DFT results

| Compound | Symmetry | System | Functional | Remark | Result |
|---|---|---|---|---|---|
| amorphous Ga-Zn-O with Ga:Zn = 2:1 | - | O vacancy holding one H (charge 0; as H on metal; the missing O was bonded to 2 Ga and 1 Zn; nearest metals Ga at 1.8 Å, Ga at 1.8 Å, Zn at 2.2 Å, Ga at 3.0 Å and Zn at 3.1 Å) | LAK on r2SCAN geometries | not checked against measurements; a learned potential made the glass; this form is never the stable one in HSE06 | standard deviation of the full EPR spectrum due to In, Ga and H hyperfine splittings 171.2 mT; square root of the second central moment of the full EPR spectrum due to In, Ga and H hyperfine interactions without the nucleus contributing most 2.7 mT; spin-density participation ratio normalised to a cell of about 170 atoms 0.022 |
| Hf(NMe2)4 adsorbed on bare β-Si3N4(10-10) | - | coverage 0.76 per nm², intact | r2SCAN+rVV10 | at best metastable, as a reacted form is lower in r2SCAN+rVV10; a bond of the surface opens | surface distortion energy 1.56 eV; molecular deformation energy on adsorption 1.75 eV; adsorbate-surface interaction energy E$_{int}$ at the adsorbed geometry -8.29 eV; nonlocal dispersion contribution to the adsorption energy -0.94 eV |
| (001) silicon dioxide surface | No. 92 | α-cristobalite structure, 20.7 Å slab, relaxed in the 1×1 cell, cut between atomic planes 0.79 Å apart, with O outermost on both sides, for the O atom 1.58 Å below the outermost atom | r²SCAN | may depend on the slab's thickness; the slab may have begun to change phase, so it may depend on the thickness | outward relaxation relative to the bulk-terminated position -0.77 angstrom; in-plane displacement from the bulk position 1.12 angstrom; Bader effective charge Q -1.63 e; shortest O-Si interatomic distance 1.606 angstrom |
| (100) surface of α-PbO2-type (Pbcn) TiO2 | - | with water at a chemical potential of -1.5 eV from a free molecule's energy at 0 K, lowest termination found | r2SCAN+rVV10 | not checked against measurements | H2O coverage 3.7 H2O per nm² |